First-principles data

Formula & Case & Functional & Remark & Bader charge of the Co atom [e] & Total Bader charge of the ligands [e] & Outward displacement of the Co atom [Å] & Length of the Co atom's shortest bond to the surface [Å] & Number of the Co atom's remaining bonds to the surface \\
\hline
CoCl2(10-14) & top Co atom (originally bonded to 5 Cl) carrying 2 PEt3, 1.49 nm² cell & r²SCAN+rVV10 & another spin state is close in energy; crowded by its periodic images & 0.96 & 0.46 & 1.92 & 2.27 & 2 \\